compound  symmetry  case  theory  remark  defect formation energy [eV]
Ga6Rh4Sr  #187  v_Ga^{0} center (5-fold site), vs. pure elements, 33 atoms/cell  MACE-MPA-0 (machine-learned potential)  -  2.08
ZnCd6S7  #119  Zn_Cd^{0} center (site 1 of 3), vs. pure elements, 28 atoms/cell  HSE06  -  -0.29
YMnSi (yttrium manganese silicide)  Pnma, #62  neutral yttrium-on-manganese antisite defect, 24-atom cell, from the pure elements  HSE06  doubtful: it includes the strain energy of another functional's geometry  1.03
Rh2Te  #157  Te_Rh^{0} center (4-fold site), supercell of 27 atoms, under rhodium-rich conditions  rev-vdW-DF2  doubtful: it includes the strain energy of another functional's geometry  1.09
Pt2YMg4  #136  B_i^{0} center, vs. pure elements, 28 atoms/cell  AM05  doubtful: it includes the strain energy of another functional's geometry  0.83
Al2BiSbO8  Cmmm  neutral Al vacancy, 24-atom cell, from the pure elements  BEEF-vdW  -  12.49
MgRh2Pt  P4/mmm  neutral Rh vacancy, 32-atom cell, from the pure elements  PBEsol  -  1.53
GaMnTiC  #187  v_Mn^{0} center, vs. pure elements, 32 atoms/cell  PET-OMat-S (machine-learned potential)  -  2.81
Zr3Ge2  #127  v_Ge^{0} center, supercell of 30 atoms, under zirconium-rich conditions  HSE06  doubtful: it includes the strain energy of another functional's geometry  1.43
NiCN2  #63  C_N^{0} center, vs. pure elements, 32 atoms/cell  BEEF-vdW  doubtful: it includes the strain energy of another functional's geometry  1.52
Rh2Sc3Mg3  #189  v_Mg^{0} center, vs. pure elements, 24 atoms/cell  PBEsol  -  1.06
AgIrBa2C  #123  Ir_Ag^{0} center, vs. pure elements, 30 atoms/cell  PBEsol  -  1.38
Nb2HfSnS8  #10  v_S^{0} center (next to 1 Hf and 2 Nb), vs. pure elements, 24 atoms/cell  r²SCAN+D3(BJ)  -  2.94
La3P2S  #164  v_La^{0} center (next to 3 P and 3 S), vs. pure elements, 54 atoms/cell  LDA  doubtful: it includes the strain energy of another functional's geometry  4.75
In2Pd9Y  #123  v_Pd^{0} center (site 2 of 4), vs. pure elements, 24 atoms/cell  TM  doubtful: it includes the strain energy of another functional's geometry  1.56
SnCaAs2O8  #12  v_O^{0} center (site 3 of 3), vs. pure elements, 48 atoms/cell  PBEsol  -  2.92